Within r2SCAN+rVV10, one Mo atom on free-standing monolayer 1T-PtSe2 with one Pt vacancy (where it lands from above) is found to have a QTAIM charge of Mo of 0.93 e, a Hirshfeld magnetic moment of Mo of 2.99 μ_B, a net spin magnetization of 4 μ_B, a nearest-neighbour Mo–Se distance of 2.42 angstrom and a nearest-neighbour Mo–Pt distance of 2.69 angstrom.
the gas-phase dissociation BCl2(OiPr) → BCl(OiPr) + Cl was studied in PBE0-D3(BJ)//ωB97X-D3(BJ) (remark: not checked against measurements), where its bond dissociation energy at 0 K equals 5.07 eV.
A Ga atom (bonded to 4 O; 3.98 Å from the defect) at an O vacancy (charge 0; the missing O was bonded to 3 Ga; nearest metals Ga at 1.6 Å, Ga at 1.7 Å, Ga at 2.4 Å, Ga at 2.8 Å and Zn at 3.1 Å) in amorphous Ga-Zn oxide (Ga:Zn = 2:1) was studied in r2SCAN (remark: such values missed their lab check; a learned potential made the glass; includes a lasting rearrangement of the glass), where its ⁷¹Ga C_Q equals 22.0 MHz and its quadrupole asymmetry parameter η equals 0.63.
Ir_2 cluster on the clean GaN(10-10) surface (energetically best mounded or standing shape) was studied in r2SCAN+rVV10, where its min. d(Ir–Ir), intracluster equals 2.26 angstrom, its distance to the nearest surface N atom equals 2.23 angstrom, its Bader charge transfer from the cluster to the support (positive when the cluster loses electrons) equals -0.06 e, its Hirshfeld-partitioned net spin moment on the supported cluster equals 2.0 μ_B and its E_adh (vs. isolated cluster at its as-adsorbed geometry, positive if bound) equals 3.57 eV.
Within TASK on r2SCAN geometries, β-Ga2O3 (C2/m) with Nb on 2.5% of the Ga sites (9.5×10²⁰ cm⁻³) (periodic array of neutral dopants, site beside 6 O, at the undoped r2SCAN lattice, site symmetry m, no spin-orbit coupling) (remark: not checked against measurements; its carriers are neither clearly free nor bound) is found to have a mean energy of the minority-spin Nb d level in the conduction band (above the valence band edge) of 6.69 eV, a bottom of the minority-spin Nb d level in the conduction band (above the valence band edge) of 6.35 eV, a top of the minority-spin Nb d level in the conduction band (above the valence band edge) of 7.13 eV, a filling of the minority-spin CB level with Nb d character of 0.0 % and a share on Nb of the minority-spin Nb d level in the conduction band of 57 %.
An O atom (bonded to 2 Si at 1.59 to 1.65 Å with an angle of 136°; 2.7 Å from the defect's centre; 0.6 Å into the amorphous SiO2 from the SiO2/HfO2 interface nearest the channel's upper face) at an O vacancy (charge 0; 2.7 Å into the amorphous SiO2 from the SiO2/HfO2 interface nearest the channel's upper face) in a stack of HfO2/SiO2 on Si(001) was studied in HSE06 ΔSCF (remark: atoms' shifts narrowly missed their lab check; one small model of the interface), where its O 1s XPS chemical shift from the mean line inside the amorphous SiO₂ on the top face of the channel in the defect-free stack equals -0.18 eV.
Within CCSD(T)-corrected RPA+rSE//r2SCAN+rVV10, NH3 adsorbed on amorphous Si3N4 with 4.3 F and 4.3 NH per nm² (coverage 0.86 per nm², intact) (remark: not checked against measurements; one small patch, and a learned potential made the glass; the surface is metastable, as it has a lower form) is found to have an Ead (negative values indicate attraction to the surface) of -0.75 eV.
Within r2SCAN-D4//ωB97X-D3(BJ), the gas-phase dissociation GeMe3(iPr) → GeMe3 + iPr (remark: not checked against measurements) is found to have a bond dissociation energy at 0 K of 2.82 eV.
Si-doped m-ZrO₂ (space group P21/c), 3.12 cat.% Si, with uncompensated O vacancies at 1.56% of O sites (relaxed lattice parameters and positions (zero stress), one Zr₃₁SiO₆₃ SQS, no configurational averaging) was studied in r2SCAN+rVV10 (remark: not checked against measurements), where its E − E_Pca2_1 equals -14.3 meV per formula unit.
Within rev-vdW-DF2, CH3CO adsorbed on Al/Co-terminated CoAl(110) (remark: this method missed its lab check) is found to have a ΔEf (vs. CH₄(g), H₂O(g), H₂(g)) of 1.17 eV.
Within PBEsol + Landauer transport, the Σ33 (714)[11-2] symmetric tilt grain boundary in CsCl-type RuAl (remark: the same calculation in r2SCAN missed its lab check on pure metals' clean boundaries; its magnetic state is unsure) is found to have a resistance–area product (RA) of 1.03 fΩ m², a mean reflection coefficient for electrons of 58.1 % and an area-normalized Landauer conductance of 0.5663 ×10¹⁵ S/m².
Within BEEF-vdW on rescaled rev-vdW-DF2 geometries, a single Ti_Mo defect on a site 2.3 Å under the stepped (321) surface of Mo (remark: the same calculation in rev-vdW-DF2 missed its lab check on pure metals) is found to have a ΔE_sub (Ti from Ti(s), Mo to Mo(s)) of -0.91 eV and a segregation energy E_seg with respect to the same type of site at a depth of 4.0 Å (negative if this site is favoured) of -0.10 eV.
Within r2SCAN+rVV10, Re/1T-PtSe₂ monolayer with one upper-face Se monovacancy (one Re atom, no substrate) (landing site for approach from below) (remark: this method missed its lab check) is found to have a signed height from the midplane of the layer, positive above of 0.07 angstrom.
Within ωB97M-V//ωB97X-D3(BJ), the gas-phase protolysis Mo(N(CH3)2)4 + CH3OH → Mo(N(CH3)2)3(CH3O) + HN(CH3)2 (remark: this method missed its lab check on activation energies) is found to have a H(TS) − H(separated reactants) at 298 K on the singlet (S = 0) surface of 7.7 kJ mol⁻¹.
Within r2SCAN, an O atom (bonded to 3 In and 1 Ga at 1.84 to 2.57 Å) in amorphous In-Ga-Zn oxide (In:Ga:Zn = 2:2:1) (defect-free, quenched sample 1) (remark: such values missed their lab check; a learned potential made the glass) is found to have a ¹⁷O quadrupolar coupling constant C_Q of 4.07 MHz and a quadrupole asymmetry parameter η of 0.24.
Within CCSD(T)//ωB97X-D3(BJ), the gas-phase dissociative ionization e⁻ + GeH2Br2 → GeH2Br + Br⁺ + 2 e⁻ (remark: not checked against measurements) is found to have a thermochemical threshold at 0 K of 15.10 eV.